Simulation summary

HSE06 run on Ge₂PtSe₂Te₂, Sb_Ge defect in a sheet, 1 in 10 (remark: doubtful) finished: work function = 5.05 eV
PBEsol run on LaYInGa (space group P4mm), (110) face, 7.8 Å film finished: work function = 3.52 eV
r2SCAN run on Ti₅Co₆Ni (space group Immm), (001) face, 5.9 Å film finished: work function = 4.47 eV
HSE12s run on SrIr₂SnSb (space group P4/nmm), (100) face, 8.8 Å film finished: work function = 3.80 eV
r²SCAN+rVV10 run on V₅Mn₆Ge (space group Cmmm), (010) face, 18.1 Å film (remark: doubtful) finished: work function = 4.74 eV
HSE06 run on Ba₃Al₂Sn₂, thin (100)-oriented layer, about 11 Å thick, with In for the outermost Al finished: work function = 3.46 eV
LDA run on RhAl₆Ge₂ (space group P6̄2m), (101̄0) face, 17.5 Å film finished: work function = 4.06 eV
r2SCAN run on Co₃Ni (space group Pm3̄m), (111) face, 6.0 Å film finished: work function = 4.95 eV